Computed values

DFT (PBEsol) gives TaBiV$_{2}$O$_{10}$ [P4, #75] a calculated band-gap energy of 0.44 eV.

RPBE gives an ultrathin sheet of BiSbSe$_{3}$ an EA of 4.98 eV.

MACE-MPA-0 (machine-learned potential) predicts that RbNiP$_{3}$O$_{9}$ [R3, #146] has a volume per atom of 15.7 Å³/atom.

DFT (PBE) gives CuPt-ordered Ga$_{0.5}$Al$_{0.5}$As a lowest ω$_{opt}$(Γ) (< 0 if imaginary) of 66.63 cm-1.